Computed values

[PBEsol on rescaled r2SCAN geometries] Si in Fd-3m, cleavage through a sheet of Ge on Si sites in the (111) plane, Γ_Ge = 7.8 nm⁻² (1 per primitive 2D cell), cell charge q = 0, cleaved between atomic planes spaced by 2.36 Å (remark: not checked against measurements): change in work of separation per Ge solute atom vs. the undoped crystal, without surface relaxation = -0.18 eV, σ_max of the rigid traction–separation curve (estimated at the r²SCAN peak position) = 20.0 GPa, relative change in cohesive strength vs. the pure crystal (estimated at the r2SCAN peak-stress separation) = -6.5 %
[PBEsol on rescaled r2SCAN geometries] Ir in Fm-3m, cleavage through a sheet of Ge on Ir sites in the (111) plane, Ge areal density 3.91 nm⁻², i.e. 1 per 4 in-plane primitive cells, uncharged cell, interlayer spacing 2.22 Å at the cut (remark: not checked against measurements): change in work of separation per Ge solute atom vs. the undoped crystal, without surface relaxation = -1.00 eV, σ_max of the rigid traction–separation curve (estimated at the r²SCAN peak position) = 38.4 GPa, relative change in cohesive strength vs. the pure crystal (estimated at the r2SCAN peak-stress separation) = -14.0 %